First-principles data

formula	symmetry	method	lattice parameter a [angstrom]	lattice constant c [angstrom]
Ge3SSeTe	P3m1	PBEsol	3.953	9.845